Computed values

Crystal; Symmetry; Functional; Result
Ca2STe; R3m, rhombohedral; DFT (PBEsol); "lowest optical phonon at the zone centre (negative if imaginary) 112.3 cm⁻¹; mean lattice thermal conductivity at 300 K 3.489 W/(m K); lattice thermal conductivity across the c axis at 300 K 3.755 W/(m K); lattice thermal conductivity along the c axis at 300 K 2.958 W/(m K); mean lattice thermal conductivity at 300 K with a single isotope of each element 3.563 W/(m K)"
Sb3Al2AsN2P2; Cm, monoclinic; vdW-DF-cx; density of states within about 0.2 eV of the Fermi level 0.102 states/eV per atom